DFT results

With DFT-PBEsol, we obtain for monoclinic In₃Ga₄NAs₆ (Cm) an enthalpy of formation of -0.19 eV/atom.
Calculations on trigonal RbCdAsF₆ (P312) with TM yield a calculated bandgap energy of 4.15 eV.
With hybrid DFT (HSE06), we obtain for tetragonal Au₂In₂BiSb (P4̄m2) (+1% equibiaxial strain in (001)) (remark: without LO-TO splitting) a maximum zone-center phonon frequency (no LO-TO splitting) of 128 cm⁻¹.
Calculations on RbNaCdSnS4 (I-4) with hybrid DFT (HSE06) yield an enthalpy of formation of -0.94 eV/atom.